Compound; Symmetry; Theory; Smallest same-spin direct gap from G0W0 on top of HSE06 [eV]; Spin splitting of the conduction band edge (HSE06+G0W0) [eV]; QP energy gap Eg from HSE06-based G0W0 [eV]; Valence band edge spin splitting (HSE06+G0W0) [eV]
lithium vanadium oxide LiVO₂; C2/m, #12; G0W0@HSE06; 3.25; 0.00; 2.78; 0.00